Computed values

Task: estimate the HSE06 hybrid DFT result for Sr substituting for Hf adjacent to Ti substituting for Hf in o-hafnia [Pca21] (energetically preferred configuration in each charge state) (remark: not checked against measurements).
Answer: change in defect formation energy at -1.5% volumetric strain under hydrostatic deformation, charge state -2, Fermi level at the VBM 233 meV, change in defect formation energy at +1.5% volumetric strain under hydrostatic deformation, charge state -2, Fermi level at the VBM -242 meV, change in defect formation energy at -2% biaxial strain in the (001) plane for charge state -2, with the Fermi level at the VBM 287 meV, change in defect formation energy at +2% biaxial strain in the (001) plane for charge state -2, with the Fermi level at the VBM -447 meV, change in defect formation energy at -1% strain under uniaxial stress along [100], charge state -2, Fermi level at the VBM 32 meV and change in defect formation energy at +1% strain under uniaxial stress along [100], charge state -2, Fermi level at the VBM -47 meV

Task: estimate the HSE06 hybrid DFT result for Ga on Si's site next to interstitial F in 4H-SiC [P63mc] (in its lowest form at each charge) (remark: not checked against measurements).
Answer: hydrostatic strain-induced shift in formation energy for charge state q = 0 at ΔV/V = -1.5% 312 meV, hydrostatic strain-induced shift in formation energy for charge state q = 0 at ΔV/V = +1.5% -305 meV, E_form(ε_biax = -2%) − E_form(ε_biax = 0), (001) plane, q = 0 396 meV, E_form(ε_biax = +2%) − E_form(ε_biax = 0), (001) plane, q = 0 -384 meV, formation enthalpy change of the defect in charge state 0 with uniaxial loading along [100] to -1% strain, preferred orientation 67 meV and formation enthalpy change of the defect in charge state 0 with uniaxial loading along [100] to +1% strain, preferred orientation -94 meV